| Compound | System | Theory | Remark | Binding energy E$_b$ of the tungsten 4f7/2 level with respect to the Fermi energy after calibration to one experimental line [eV] | ΔBE(W 4f7/2) vs. the substrate peak [eV] |
|---|---|---|---|---|---|
| clean W(110) | surface W atom (bonded to 10 W, and to O, C and Mo of the adsorbate; 0.1 Å above the adsorbate-free surface's top heavy atom) beside the adsorbed product of the step Mo(CO)6 → Mo(CO)5* + CO*, coverage 0.88 per nm² | RPBE ΔSCF on r²SCAN+rVV10 geometries | its lab check passed, but had no case like this; the product may have lower forms | 31.44 | 0.05 |